First-principles data

MgLaNO [Pca21], (100) surface, 11.4 Å film by HSE06 => average nearest-neighbor distance 2.083 Å, vertical distance between the film's topmost and bottommost nuclei 9.867 Å, smallest interatomic separation 1.895 Å
CuAl2-type Ta2Ni [I4/mcm], Li substituting for Ni, 25% Li by r2SCAN => unit-cell parameter a 6.221 Å, lattice parameter c 4.812 Å, average bond length at the dopant site (10 nearest neighbors) 2.606 Å, relative variation of the volume per atom 0.432 %
Sc4Ru3Si, (110) film, thickness ≈ 9 Å, indices referred to the ordered cell, Ir substituted for the outermost Ru by HSE03 => E_vac − EF 4.17 eV
Ca3YAu4 [Im-3m, #229], substitutional Mg impurity at the Ca site, site fraction 1/12 by vdW-DF3-opt1 => energy of substitution 0.65 eV
Mn2Fe3Ga3 [Pmmm], neutral C interstitial, 32-atom cell, from the pure elements by r2SCAN => formation enthalpy 0.47 eV
Y3Pd2Al7 [R-3m, #166], substitutional Ag impurity at the Pd site, site fraction 1/8 by r2SCAN+SOC => mean density of states in a window of roughly ±0.4 eV centred on EF 0.444 states/eV per atom
SrAgCrTe3(010) surface [P21/m, #11], 4.2-Å-thick slab by LDA => maximum local spin moment 3.176 Bohr magnetons
Ag6Al [R-3, #148], neutral vacant Ag site, 28 atoms per supercell by HSE06 => mean density of states in a window of roughly ±0.4 eV centred on EF 0.248 states/eV per atom
Pd2AuCu2 [Cmcm, #63] by vdW-DF3-opt2 (remark: doubtful: the cell and its end members may not have kept one structure) => formation energy referenced to the I4/mmm phases of Au3Cu2 and Pd3Cu2 -46.06 meV atom⁻¹
YRh2Zn4 [P42/mnm, #136] by HSE06 (remark: doubtful: it includes the strain energy of another functional's geometry) => formation energy -0.57 eV/atom
In3Se4 [R-3m], Fe substituting for In (3-fold site), 1 in 12 by LDA => mean density of states in a window of roughly ±0.4 eV centred on EF 0.275 states/eV per atom, spin polarisation near the Fermi level -39.48 %, cell spin magnetic moment 3.938 Bohr magnetons, maximum local spin moment 3.140 Bohr magnetons
HfTiGe [P4/nmm, #129], substitutional Zr impurity at the Hf site, site fraction 1/8 by BLYP (remark: doubtful: it includes the strain energy of another functional's geometry) => energy of substitution -0.25 eV